Compound; Symmetry; System; Method; Remark; Result
gaseous Rh(hfac)(C2H4)2; -; name: bis(ethylene)(hexafluoroacetylacetonato)rhodium; binary-encounter-Bethe (BEB) theory on Hartree-Fock orbitals with an ωB97M-V threshold; not checked against measurements; 10 eV total electron ionisation (EI) cross-section 0.245 Å²
AlH(CH2)(CH3) + OH abstraction channel of the gas-phase O + AlH(CH3)2 reaction; -; -; transition-state theory with Eckart tunneling on ωB97M-V//ωB97X-D3(BJ); "in ωB97M-V at 300 °C it's limited by collisions, so only an upper bound; overstated, as the saddle lies below the reactants; the pair may be trapped as a complex"; "log10 of the reaction efficiency k/k_coll at 100 °C in the high-pressure limit 0.0; log10 of the reaction efficiency k/k_coll at 200 °C in the high-pressure limit 0.0; log10 of the reaction efficiency k/k_coll at 300 °C in the high-pressure limit 0.0; log10 of the reaction efficiency k/k_coll at 400 °C in the high-pressure limit 0.0"
a shorted capacitor of polar (Pca21) HfO2 (111) between Ru(0001) electrodes; -; 6 cation planes thick, hcp Ru strained to fit the film, abrupt single-domain model, polarization counted from cubic fluorite, with 1/2 O removed for each outermost cation at its top interface; PBEsol on r2SCAN+rVV10 geometries; not checked against measurements; "ΔΦBn (mean of top and bottom interfaces, up minus down polarization) -0.18 eV; up-polarity energy with respect to down polarity -0.11 J m-2"
amorphous In-Ga-Zn-O (In:Ga:Zn = 1:2:1); -; "Zn atom (bonded to 4 O; to 5 O without the defect; 3.66 Å from the defect) at an O vacancy holding one H (charge -1; as H on metal; the missing O was bonded to 1 In and 2 Ga; nearest metals Ga at 1.9 Å, Ga at 1.9 Å, Zn at 3.0 Å, Ga at 3.1 Å and Ga at 3.2 Å)"; r²SCAN; "not checked against measurements; a learned potential made the glass; it may ionize in a larger cell; metals trap two of the electrons, and in HSE06 such forms are almost never as stable as charge +1; includes a lasting rearrangement of the glass; without the cell's charged background, about 0.2 eV higher per unit of positive charge; with the core hole its sign may differ"; "ΔEB(Zn 1s, initial state) with respect to the pristine-film Zn average -0.01 eV; defect-induced initial-state shift in the Zn 1s binding energy of the same atom 0.29 eV"
HfO2:La (Pca2₁, 6.25% cation-site substitution, 1.56% of O sites vacant for charge balance); -; uniform switching through the tetragonal structure, (111) film, ε_biax = 0%, one quasirandom Hf30La2O63 cell; r2SCAN+rVV10; the tetragonal structure is distorted; "volume per cation site (TS) 33.93 Å3; calculated band gap (at the transition state) 4.69 eV"
TaSi2 (tantalum disilicide); P6222; tin diffusion by exchange with a vacancy, occupying the Si lattice site, associated with a missing Si atom; RPBE on r2SCAN geometries; not checked against measurements; binding energy of the solute–vacancy pair (positive values mean binding) 0.43 eV
amorphous In-Ga-O with In:Ga = 1:2; -; "O atom (bonded to 3 Ga; 3.66 Å from the defect) at an O vacancy (charge +2; the missing O was bonded to 1 In and 2 Ga; nearest metals Ga at 2.1 Å, In at 2.1 Å, Ga at 2.2 Å, Ga at 2.6 Å and Ga at 3.4 Å)"; r²SCAN; "not checked against measurements; a learned potential made the glass; without the cell's charged background, about 0.2 eV higher per unit of positive charge; with the core hole its sign may differ"; "ΔEB(O 1s, initial state) with respect to the pristine-film O average 0.47 eV; defect-induced initial-state shift in the O 1s binding energy of the same atom 0.00 eV"
WCl5 adsorbed on θ-TaN(0001), with a full layer of NH in the places of the next N; -; coverage 1.12 per nm², intact; vdW-DF2; "not checked against measurements; an idealized termination"; electronic adsorption energy ΔE_ads, exothermic negative -1.23 eV
amorphous Ga-Zn-O with Ga:Zn = 1:2; -; "Zn atom (bonded to 4 O; 3.65 Å from the defect) at interstitial H (charge -1; as a hydroxyl; nearest metals Zn at 2.4 Å, Zn at 2.4 Å, Zn at 2.7 Å, Zn at 2.9 Å and Ga at 3.3 Å)"; LAK on r2SCAN geometries; "such values missed their lab check; a learned potential made the glass; metals trap two of the electrons, and in HSE06 such forms are almost never as stable as charge +1; includes a lasting rearrangement of the glass"; ⁶⁷Zn quadrupole coupling C_Q (eQV_zz/h) -8.7 MHz
hydroxylated anatase TiO2(001), with 4.7 terminal OH per nm²; -; "band of the Ti-O stretch of OH bonded to Ti (mixed with the bend of OH bonded to Ti; torsion of OH bonded to Ti; the higher in wavenumber of 2 such; 4 modes per cell), 1.3 nm² cell"; GGA-PBEsol; "such values missed their lab check in r2SCAN+rVV10; the real surface's full reconstruction is left out"; intensity-weighted ⟨ν̃_harm⟩ 847 cm-1
aqueous cleavage of the Si-O bond of SiF-O at a corner of the cube Si8O12, whose other corners bear H (a cluster model of SiO2) by HF; -; extra explicit waters: 3, etchant: 1 M, mechanism: associative; ωB97M-V/SMD//B3LYP-D4; this method missed its lab check; "complexation free energy at 25 °C (reactant complex minus separated reactants) 30.3 kJ mol⁻¹; G(TS1) − ΣG(isolated reactants) at 25 °C (Si–F bond formation and 2 H transfers) 64.3 kJ mol⁻¹; relative free energy ΔG of the adduct IM1 at 25 °C (separated reactants taken as zero) 41.8 kJ mol⁻¹; Gibbs free energy of the second transition state (H transfer) relative to the separated reactants at 25 °C 51.9 kJ mol⁻¹; ΔG of the second intermediate vs. separated reactants (adduct, 25 °C) 51.4 kJ mol⁻¹; Gibbs energy ΔG of the Si–O bond-breaking transition state TS3 at 25 °C referenced to infinitely separated reactants 53.0 kJ mol⁻¹"
amorphous In-Ga-Zn-O (In:Ga:Zn = 5:1:6); -; O atom (neighbours In at 2.11 Å (which has 5 O), In at 2.17 Å (5 O), In at 2.20 Å (5 O)), quenched sample no. 6, free of defects, convolved with a 1 eV broadening function, energies calibrated on the observed peak of ZnO; r2SCAN with a full core hole; "not checked against measurements; a learned potential made the glass"; "O K-edge XANES peak height (absolute cross section, peak 1 of 3) 1.04 Mb; σ_peak (O K-edge, 2nd of 3 peaks) 0.78 Mb; O K-edge XANES peak cross-section (peak 3 of 3) 0.44 Mb"
Si4O5N2 on Si(001); -; Si dangling bond (backed by three Si, a centre of the Pb family) with added Br near the interface, 0.9 Å into the Si from interface 1; HISS; "one site in one model; the site was built around H, so may be tight; a lower structure may be missing; not checked against measurements"; "energy change on passivation, with atoms exchanged with Br2 molecules and the Fermi level at the centre of the silicon band gap (negative if energy is released) 0.13 eV; defect passivation energy with HBr as the reactant and 1/2 H2 as the byproduct (Fermi energy at the center of the silicon bandgap, negative if exothermic) 0.69 eV"
one Y atom on free-standing monolayer 1H-MoSe2 with a vacancy of one Mo and all its six Se neighbours; -; at the transition state for passing through; r2SCAN+rVV10; -; structural deformation energy of the sheet 0.85 eV
a Si dangling bond (backed by two Si and one O) with added H near the interface of HfSiO4 on Si(001); -; 0.6 Å into the Si from interface 2, the lower (001) face of Si against HfSiO4; HSE; "one site in one model; shallow levels aren't counted; a lower structure may be missing"; most stable charge state over the full Si bandgap 0.00 e
(0001)-oriented α-Al2O3 with its surface hydroxylated to 15.3 bridging OH per nm²; -; "N atom (in C10H24N3W; bonded to 2 C and W) of the adsorbed product of the step O-H* + W(NtBu)2(NMe2)2 → O-W(NtBu)2(NMe2)* + HNMe2, adsorption density 0.73 nm⁻²"; HSE06 ΔSCF on r2SCAN+rVV10 geometries; "its lab check passed, but had no case like this; the product may have lower forms"; BE(N 1s) relative to E_vac of the surface prior to adsorption (single-line experimental calibration) 401.66 eV
amorphous Ga-Zn-O with Ga:Zn = 2:1; -; 96 O atoms, no defects, quench #8; r2SCAN with semicore states; "such values missed their lab check; a learned potential made the glass"; "avg. ¹⁷O QCC magnitude (C_Q, all sites) 4.84 MHz; mean oxygen-17 quadrupolar coupling magnitude C_Q for the 87 atoms with 3 metal nearest neighbours 5.06 MHz; mean oxygen-17 quadrupolar coupling magnitude C_Q for the 7 atoms with 4 metal nearest neighbours 2.54 MHz"
4H-silicon carbide; P63mc; (C_{Si} + C_{i}) complex, 4H polytype, charge +1, spin 1/2, on the quasi-cubic site of Si, about Cs symmetry, nucleus: Si with 4 C at 1.86 to 1.89 Å, 2.6 Å from the atom with the most spin, mean of 2 alike; HSE; -; "site spin magnetisation (Voronoi-cell integration) 0.027 electrons; PAW-sphere s spin population of the atom 0.005 electrons; p-projected spin magnetization within the atom's PAW sphere 0.006 electrons; d-projected spin magnetization within the atom's PAW sphere 0.005 electrons"
RuSi (ruthenium monosilicide); Pm-3m; Ag_{Ru} defect; r²SCAN; -; "partial charge on silver from Bader analysis -0.24 e; magnetic moment on the Ag atom 0 μ_B; relaxation volume 6.6 Å3; shortest silver-silicon distance 2.62 Å; shortest silver-ruthenium distance 2.91 Å"
gaseous MgCp(OSiMe3)⁺; -; doublet, rearranged, cation of: (cyclopentadienyl)(trimethylsiloxo)magnesium; ωB97X-D3(BJ); -; "Hirshfeld charge of the magnesium atom 0.62 e; Hirshfeld spin on Mg 0.05"
reconstructed, unterminated β-Si3N4(0001) slab; -; one impact of a neutral 25 eV N atom, incidence along the surface normal, lateral distance 1.78 Å to the N atom 0.8 Å below the top and 0.46 Å to the Si atom 1.9 Å below the top, slab temperature 0 K; r2SCAN molecular dynamics; one trajectory, not a mean; "kinetic energy of the retained atoms at the end of the 237 fs run 6.43 eV; potential-energy increase ΔEp in the final frame, at 237 fs 4.09 eV; energy transferred to the surrounding solid, modelled by damping, over the full 237 fs trajectory 14.41 eV"
CuAl2 (copper dialuminide); I4/mcm; complex of two manganese atoms replacing two copper atoms, θ phase, supercell of 96 sites, pair separation 4.31 Å versus 4.24 Å between the ideal lattice sites, 2 common host neighbours, antiferromagnetic alignment; r²SCAN; -; "V_rel(pair) − ΣV_rel(isolated defects) 0.4 Å3; greatest distance moved by a host atom 0.04 Å; partial charge on manganese from Bader analysis -1.78 e; shortest manganese-copper distance 2.42 Å; displacement of Mn from the ideal lattice site 0.03 Å"
H2O2 adsorbed on the clean La2O3(0001) surface of the hexagonal phase; -; coverage 0.83 per nm², reacted: split into 2 × OH (on La), 1 O-O bond opened; r2SCAN+rVV10; other products may be lower; reactive chemisorption energy, gas-phase reference (negative = exothermic) -1.84 eV
amorphous In-Ga-Zn-O (In:Ga:Zn = 1:1:4); -; "Ga atom (bonded to 4 O; 3.56 Å from the defect) at an O vacancy holding one H (charge +1; as H on metal; the missing O was bonded to 1 In and 3 Zn; nearest metals Zn at 1.8 Å, Zn at 1.8 Å, Zn at 2.0 Å, In at 2.4 Å and Ga at 3.6 Å)"; r²SCAN; "not checked against measurements; a learned potential made the glass; without the cell's charged background, about 0.2 eV higher per unit of positive charge; with the core hole its sign may differ"; "ΔEB(Ga 1s, initial state) with respect to the pristine-film Ga average -0.15 eV; defect-induced initial-state shift in the Ga 1s binding energy of the same atom -0.01 eV"